First-principles data

* CH adsorbed on Si-terminated ZrSi2(021) (axes c < a < b): rev-vdW-DF2 (remark: this method missed its lab check) E_f (vs. CH4(g), H2(g)) 0.69 eV
* the gas-phase reaction Ru(tmm)(CO)2 + C6H5OH → RuH(OC6H5)(tmm)(CO)2, second reactant: a molecular model of a phenolic hydroxyl; surface modeled: an oxidised carbon mask, or a resist; tmm: trimethylenemethane: PW6B95-D3(BJ)//ωB97X-D3(BJ) (remark: not checked against measurements) enthalpy barrier at 298 K with respect to the free reactants on the triplet potential energy surface 235.6 kJ/mol
* In-Ga-Zn oxide (amorphous, 1:3:6 metal atomic ratio), Zn atom (neighbours O at 1.86, 1.91 and 1.92 Å; nearest metal Zn at 2.98 Å; 2.32 Å from the defect) at an O vacancy (charge +1; the missing O was bonded to 1 In, 1 Ga and 2 Zn; nearest metals Ga at 1.9 Å, Zn at 2.0 Å, Zn at 2.3 Å, In at 2.8 Å and Ga at 3.5 Å): LAK on r²SCAN geometries (remark: not checked against measurements; a learned potential made the glass; the isotropic part lacks core polarization; this form is never the stable one in HSE06) ⁶⁷Zn isotropic hf coupling -12.8 MHz, principal ⁶⁷Zn HFCC (smallest in magnitude) -9.0 MHz, intermediate-magnitude principal value of the ⁶⁷Zn hyperfine tensor -14.2 MHz, ⁶⁷Zn hyperfine principal value (largest in magnitude) -15.1 MHz
* a-Si3N4 with 4.3 NH2/nm² and 4.3 NH/nm², reaction N-H* + HfCp(NMe2)3 → N-Hf(C5H5)(NMe2)2* + HNMe2 (HfCp(NMe2)3 = (cyclopentadienyl)tris(dimethylamido)hafnium) at a full inhibitor layer of butylamine (bound by BuNH2 → C4H11N*; 1.7 per nm²), less one molecule per cell,, supercell area of 1.16 nm²: ωB97M-V//r²SCAN+rVV10 (remark: not checked against measurements; its edge-sharing tetrahedra may be unusually reactive; one patch of a glass that a learned potential made; the slab has a lower form) saddle-point energy relative to the isolated reactants -0.24 eV, activation energy E_a referenced to the adsorbed state 1.07 eV, E_TS(inhibited) − E_TS(uninhibited), each at its best site 0.30 eV, reaction energy between isolated reactants and isolated products -1.00 eV
* polycrystalline fluorite CoSi2 interconnect line with a 2 nm nonconducting liner, trench aspect ratio (depth:width) of 2, 295 K, walls fully diffuse, grain size = linewidth: r²SCAN + a Boltzmann-Landauer line model (remark: not checked against measurements; some of the line model's inputs missed their lab checks; the grain boundaries' resistance may not be converged; a grain boundary is taken without spin, though a magnetic state lies lower; the grain boundaries' resistance may depend on the cell) line resistance (10 nm trench width) 5350 Ω/μm, line resistance (15 nm trench width) 1160 Ω/μm, line resistance (20 nm trench width) 448 Ω/μm, line resistance (50 nm trench width) 33.6 Ω/μm
* amorphous InGaZnO4 quenched at 3 K/ps, O atom (neighbours Ga at 1.91 Å (which has 3 O), Ga at 1.99 Å (5 O), Zn at 2.04 Å (4 O), Zn at 2.09 Å (4 O); 2.94 Å from the defect) at an O vacancy (charge +1; the missing O was bonded to 2 Ga and 1 Zn; nearest metals Ga at 1.8 Å, Zn at 2.0 Å, Ga at 2.6 Å, Ga at 3.0 Å and Zn at 3.5 Å): HSE06 on r²SCAN geometries (remark: a learned potential made the glass; this form is never the stable one in HSE06) s-channel spin population in the atom's projector augmented-wave sphere 0.006 electrons, p-projected spin density integrated over the atomic PAW sphere 0.039 electrons
* the gas-phase dissociative electron attachment e⁻ + YHCl2 → YCl2⁻ + H: PBE0-D3(BJ)//ωB97X-D3(BJ) (remark: not checked against measurements) thermodynamic threshold energy at 0 K 1.50 eV
* a 6-atom Pd cluster on bare monoclinic HfO2(-111): r²SCAN+rVV10 (remark: this method missed its lab check; reactions weren't searched for, so a lower one may exist) energy difference E(surface bonds broken) − E(lowest intact form) -0.19 eV
* TiSi2 (titanium disilicide) (Fddd, orthorhombic), freestanding (001) thin film (t = 1.7 nm), axes a, b, c in increasing length, film of 8 atomic layers with an ordered H adsorbate layer of 5.1 atoms per nm² on top, conduction along [100] at 300 K: DFT (r2SCAN) (remark: not checked against measurements) G_ball/W 10.4 G₀/nm, ballistic conductance per unit area 0.472 ×10¹⁵ S/m², ratio of ballistic conductance per cross-sectional area to that of the bulk 0.705, electrical conductivity normalized to the bulk value for the same constant relaxation time 0.512, ballistic conductance normalized to the clean-film value in the same crystallographic direction 0.907
* rutile TiO2 with 1 Ge for Ti in 8 formula units, (110) film at -2% biaxial strain, space group C2/m, the ideal rutile cell's axes a ≤ b: DFT (LDA) (remark: not checked against measurements; for one orientation of the dopants) lattice parameter along the a axis 4.516 Å, cell length b 4.516 Å, lattice parameter c 2.858 Å, unit-cell volume per formula unit (V/Z) 29.12 Å3, max(abs(α − 90°), abs(β − 90°), abs(γ − 90°)) 2.0 °
* the gas-phase protolysis Cu(Me-amd) + N2H4 → Cu(NH2NH) + HMe-amd, HMe-amd: N,N'-dimethylacetamidine, Me-amd: N,N'-dimethylacetamidinate: PW6B95-D3(BJ)//ωB97X-D3(BJ) (remark: the same calculation in ωB97M-V missed its lab check on transition metals' reaction enthalpies) ΔH_r(T = 298 K) 65.0 kJ/mol
* In-Ga-Zn oxide (amorphous, 5:1:3 metal atomic ratio), 11 O atoms (those within 4 Å of the defect) at interstitial H (charge -1; as H on metal; nearest metals In at 1.8 Å, Zn at 1.9 Å, In at 2.7 Å, Zn at 2.8 Å and Zn at 3.6 Å): DFT (r2SCAN) (remark: not checked against measurements; a learned potential made the glass; usually not the lowest form at this charge; without the cell's charged background, about 0.2 eV higher per unit of positive charge) mean initial-state O 1s core-level shift (CLS) in binding energy vs. the same atoms without the defect -0.24 eV
* CH3N(C)CHCN(C)CH3(ads) on Co(0001): rev-vdW-DF2 shortest C–Co bond length between adsorbate and surface 1.82 Å, maximum C-N bond length within the adsorbate 1.46 Å, C–C bond distance in the adsorbate 1.38 Å
* gas-phase formation of MoClF4 and HF from MoF5 and HCl by protonolysis: ωB97X-D3(BJ) activation entropy at 298 K and 1 bar relative to the separated reactants on the doublet surface -153.1 J/(mol K), ΔZPE‡ (doublet, relative to separated reactants) 2.1 kJ/mol
* monoclinic zirconium dioxide (P21/c, monoclinic), gold replacing zirconium, lowest formation energy configuration for each q: DD-r²SCAN (remark: not checked against measurements) V_rel (q = -1, E_F = VBM) 3.1 Å3, trace of the relaxation volume tensor for q = -1, E_F at the CBM 2.8 Å3, dE_f/dε_∥ ((001) biaxial strain, tension positive, charge state -1, E_F = E_VBM) -144 meV/%, ∂E_form/∂ε for [100] uniaxial loading with free lateral relaxation, tensile strain positive, charge -1, Fermi energy at the VBM -15 meV/%
* amorphous SiO2 with 4.1 Si-CH3 per nm², etch step (*O)3Si(CH3) + HF(g) + H2O(g) → (*O)3SiF + CH4(g) + H2O(g) (HF replacing CH3, with H2O as the proton's relay), initial bond lengths at one Si site: Si–O 1.62, 1.64, 1.67 Å, Si–C 1.85 Å, cell area 1.45 nm²: HSE06-D3(BJ)//r²SCAN+rVV10 (remark: not checked against measurements; one patch of a glass that a learned potential made; one site of one small amorphous model) pre-reaction coadsorption energy of both molecules, negative when bound -0.95 eV
* YRu2Ge2 (I4/mmm), r2SCAN structure: LAK + Boltzmann transport with a constant mean free path (remark: the same calculation in r2SCAN missed its lab check) apparent charge-carrier density from the modulus of the mean Hall constant at 295 K 3.45 ×10²² cm⁻³, Hall mobility per nm of mean free path at 295 K 1.22 cm2/V·s
* SiF(CH3)2 adsorbed on Mo(110): RPBE//rev-vdW-DF2 (remark: the same calculation in rev-vdW-DF2 missed its lab check) energy of formation from CH4(g), SiH4(g), HF(g) and H2(g) -0.82 eV
* zinc-blende InAs (F-43m), interstitial Pd: DD-RSH-CAM (remark: a lower state may be missing; a further charge may be stable; a charge may not be stable; this method missed its lab check) q_max (stable charge states) 1 e, lowest stable net charge 0.00 e
* amorphous In-Zn-O with In:Zn = 1:5, In atom (neighbours O at 2.03, 2.12, 2.14 and 2.21 Å; nearest metal Zn at 3.01 Å; 1.99 Å from the defect) with the most spin in its sphere at an O vacancy (charge +1; the missing O was bonded to 1 In and 3 Zn; nearest metals Zn at 2.0 Å, In at 2.0 Å, Zn at 2.3 Å, Zn at 2.4 Å and Zn at 3.6 Å): LAK on r²SCAN geometries (remark: a learned potential made the glass; this form is never the stable one in HSE06) s-channel spin population in the atom's projector augmented-wave sphere 0.034 electrons, p-projected spin density integrated over the atomic PAW sphere 0.045 electrons, spin-up minus spin-down d occupation in the atom's PAW sphere 0.008 electrons
* c-silicon, chlorine interstitial defect, lowest formation energy configuration for each q: hybrid DFT (HSE06) E(+1/0) - E_VBM 1.05 eV, pressure dependence of the (+1/0) level above E_V, d(E_T − E_V)/dP -14 meV/GPa, pressure coefficient of E_C − ε(+1/0) -3 meV/GPa
* isolated neutral H–Se diatomic system, lowest electronic state found, classical scattering, repulsive part of the potential, H projectile on a stationary Se target, lab-frame energy: scalar-relativistic r²SCAN (remark: not checked against measurements) S_n at 101 eV 2.29 eV Å², S_n at 304 eV 2.97 eV Å², S_n at 1013 eV 3.48 eV Å², S_n at 3038 eV 3.31 eV Å²
* gaseous IrI2⁺, triplet, cation of: iridium diiodide: ωB97X-D3(BJ) (remark: a ground state's spin is unsure) ω_1 (harmonic, 3 modes in ascending order) 59 cm-1, ω_2 (harmonic, 3 modes in ascending order) 266 cm-1, ω_3 (harmonic, 3 modes in ascending order) 275 cm-1
* isolated neutral Cl–Ge diatomic system, zero of energy at infinitely separated atoms, lowest electronic state obtained: scalar-relativistic LDA (remark: not checked against measurements) energy relative to the separated atoms at R = 0.5 Å 1061.1 eV, energy relative to the separated atoms at R = 0.6 Å 577.2 eV, energy relative to the separated atoms at R = 0.7 Å 330.1 eV, energy relative to the separated atoms at R = 0.8 Å 202.2 eV, energy relative to the separated atoms at R = 0.9 Å 129.8 eV, energy relative to the separated atoms at R = 1 Å 84.79 eV